First-principles data

compound & case & method & remark & stable charge state q at E$_F$ = E$_V$ (amorphous In$_2$O$_3$) [e] \\
\hline
S-decorated O vacancy near the interface of amorphous HfO$_2$ on amorphous In$_2$O$_3$ & a-HfO$_2$ side of interface 1, d = 1.0 Å & HSE06 & one site in one model; shallow levels aren't counted; includes a wider rearrangement of the stack; a more oxidized form may be more stable; a charge that is stable in HSE06 wasn't tried in r2SCAN; its depth differs with its charge & 6 \\